Calculated properties

| compound | case | theory | remark | result |
|---|---|---|---|---|
| polar orthorhombic (Pca21) HfO2 with Sc on 6.25% of the cation sites and Mo on 3.12% of the cation sites | stress-free, one quasi-random Hf29Sc2MoO64 cell | PBEsol | - | mean static permittivity (at fixed strain) 23.6; static permittivity along the long axis a (at fixed strain) 20.7; static permittivity along b (at fixed strain) 26.0; static permittivity along the polar axis c (at fixed strain) 24.2 |
| gas-phase oxidative addition WCp2 + HF → WHCp2F | - | ωB97X-D3(BJ) | - | F-H distance (broken bond, in the product) 2.40 Å; F-H Mayer bond order (broken bond, in the product) 0.00; W-F distance (new bond in the product) 2.01 Å; W-F Mayer bond order (new bond in the product) 0.79; W-H distance (new bond in the product) 1.69 Å; W-H Mayer bond order (new bond in the product) 0.87 |
| rhombohedral lanthanum aluminate | Fe replacing Al (Fe_Al), overall spin moment 4 μB when the defect charge is +1, 5 μB when it is 0 | r2SCAN + one-dimensional multiphonon theory with HSE06 coupling | the carrier changes its orbital on the way; from an extrapolated curve; such values missed their lab check badly, and real capture can be far faster | direct multiphonon capture cross-section at 300 K (hole capture at charge 0) 1.7e-15 cm² |
| bare (001) surface of monoclinic HfO2 | etch step *HfF2 + HF(g) → *HfF2-F + H (on 1 O), where F is shared with Hf (HF splitting its H-F bond; once the site has reacted with 2 HF), surface unit cell of 1.06 nm² | HSE06-D3(BJ)//r2SCAN+rVV10 | not checked against measurements; the product is barely a minimum; the surface is metastable, as it has a lower form | reaction energy (from the separated reactants to the product) -0.07 eV |
| dissociation of adsorbed SiH2Cl2 into SiH2Cl* and Cl* on Si-terminated CoSi2(111) bearing 1.3 ⁱPr-amd per nm² | 1.49 nm² cell, iPr-amd: N,N'-diisopropylacetamidinate | optB88-vdW//rev-vdW-DF2 | the same calculation in rev-vdW-DF2 missed its lab check on clean surfaces' barriers; the clean surface was searched harder than the layer; the clean surface's cell may differ in width | energy of the transition state less that on the clean surface, both relative to the gas 0.04 eV |
| Ga vacancy near the interface of Si3N4 on polar Al0.25Ga0.75N | 3.2 Å into the Al0.25Ga0.75N from interface 1, the metal face, (0001), of Al0.25Ga0.75N against Si3N4, at a site bonded to 4 N, Fermi level at the VBM of Al0.25Ga0.75N, against α-Ga | r²SCAN | one site in one model; the defect moves or rebonds away from this site; includes a wider rearrangement of the stack; not checked against measurements | formation energy (charge +2) 6.76 eV |
| protolytic elimination of HF from Al(CH3O)F2 + CH3OH to form Al(CH3O)2F in the gas phase | - | CCSD(T)//ωB97X-D3(BJ) | - | reaction enthalpy at 298 K 45.4 kJ/mol |
| [TiO(C6H5O)(OH)3]²⁻ in aqueous solution | distorted square pyramidal, singlet, ligand bound by 1 phenolic O; ligand, in any protonation state: phenolate | B3LYP-D4/C-PCM with no outer waters | - | bond length from Ti to the ligand's phenolic O 2.033 Å; bond length from Ti to oxo 1.694 Å; shortest bond length from Ti to hydroxide 1.968 Å; longest bond length from Ti to hydroxide 1.976 Å |
| single Bi atom adsorbed at an A-type, square-microfaceted step of Al(111) | - | transition-state theory on r2SCAN+rVV10 | this method missed its lab check on barriers | rate per path of descending the step by a hop (25 °C) 32000 s⁻¹; rate per path of descending the step by a hop (100 °C) 1.1e+06 s⁻¹; rate per path of descending the step by a hop (250 °C) 6.3e+07 s⁻¹; rate per path of descending the step by a hop (400 °C) 5.9e+08 s⁻¹ |
| amorphous GeSe2 network | reaction Ge-Se + H2O → Ge-OH + H-Se of one molecule with one Ge-Se bond, arithmetic mean across 3 typical bonds | r2SCAN on r2SCAN+rVV10 geometries | barely checked against measurements; a learned potential made the glass; probably about 0.2 eV too low, to judge by coupled cluster on molecules; at some sites a higher saddle may lie on the way | transition-state energy (relative to the free gas and the empty glass) 1.14 eV; activation barrier (from the molecule's lowest state beside the bond) 1.39 eV |
| zinc telluride (ZnTe) | F replacing Te (F_Te), defect charge +1, F in a relaxed off-site position, scattering by free carriers excluded, 1e20 defects per cm³ | PBEsol (partly with r2SCAN force constants) + T-matrix and Boltzmann transport | the same calculation in r2SCAN missed its lab check on dopants that give free carriers; the defect's scattering is probably a little low | lattice thermal conductivity at 200 K 8.74 W/(m K); lattice thermal conductivity at 400 K 5.64 W/(m K); lattice thermal conductivity at 600 K 4.19 W/(m K) |
| amorphous In-Zn oxide (In:Zn = 2:1) | O atom (bonded to 4 In at 2.13 to 2.48 Å), defect-free, quenched sample 8 | r2SCAN with semicore states | such values missed their lab check; a learned potential made the glass | quadrupole coupling C_Q of ¹⁷O 3.60 MHz |
| HfO2/Si(001) interface | Hf atom (bonded to 5 O at 1.96 to 2.15 Å; 3.7 Å from the defect's centre; 2.3 Å into the amorphous HfO2 from the interface) at a Si vacancy (charge 0; 0.4 Å into the Si from the interface) in a stack | PBEsol ΔSCF on HSE06 geometries | atoms' shifts narrowly missed their lab check; one small model of the interface; the frozen core made Hf's shifts 21% too large in test molecules | core-level Hf 4f binding-energy shift (relative to the mean line inside the amorphous HfO2 without the defect) 0.08 eV; initial-state part of the Hf 4f shift (relative to the mean line inside the amorphous HfO2 without the defect) 0.29 eV; final-state (screening) part of the Hf 4f shift (relative to the mean line inside the amorphous HfO2 without the defect) -0.21 eV |
| a free-standing (010) film of 10 cation layers cut from β (C2/m) Ga2O3 | indexed on a 12.2 × 3.0 × 5.8 Å cell, with 2 × (3 O replaced by 2 N) on each face per 69 Å² cell | r2SCAN+rVV10 | not checked against measurements; it may have no barrier to the lower form; only metastable | mean bond length of N bound to 3 cations (at the face with the higher vacuum level) 1.88 Å; mean Bader charge of N bound to 3 cations (at the face with the higher vacuum level) -1.50 e; mean bond length of O bound to 2 cations (at the face with the higher vacuum level) 1.81 Å; mean Bader charge of O bound to 2 cations (at the face with the higher vacuum level) -1.19 e; mean bond length of O bound to 3 cations (at the face with the higher vacuum level) 1.95 Å; mean Bader charge of O bound to 3 cations (at the face with the higher vacuum level) -1.29 e |
| pre-reaction complex of the gas-phase protolysis NbI5 + CH3CH(CH3)OH → Nb(CH3CH(CH3)O)I4 + HI | calculated as a singlet | ωB97X-D3(BJ) | - | entropy at 298 K and 1 bar relative to the separated reactants -171.9 J/(mol K); total Hirshfeld charge on the first reactant's atoms -0.16 e |
| the reactant complex of the gas-phase abstraction Rh(Me-amd)(CO)2 + F → Rh(CH3NC(CH3)NCH2)(CO)2 + HF | doublet; Me-amd: N,N'-dimethylacetamidinate | ωB97M-V//ωB97X-D3(BJ) | not checked against measurements | enthalpy at 298 K relative to the separated reactants -237.2 kJ/mol |